monoclinic CuAu5 (C2/m, no. 12) by r2SCAN meta-GGA -> unscreened plasma energy of free electrons 8.36 eV, least unscreened plasma energy over polarisations 8.02 eV, plasmonic quality −ε1/ε2 at 633 nm 1.9, sunlight absorbed by an opaque piece 22 %, daylight through a 10 nm film 48 %, width of hyperbolic range 0.00 eV
Co2CuGe (I4/mmm) by r2SCAN meta-GGA -> plasma frequency 3.44 eV, rms Fermi velocity 2.65 ×10⁵ m/s, resistivity times mean free path 13.0 ×10⁻¹⁶ Ω m², lowest plasma frequency 3.13 eV, highest plasma frequency 3.59 eV, resistivity times mean free path along best axis 11.2 ×10⁻¹⁶ Ω m²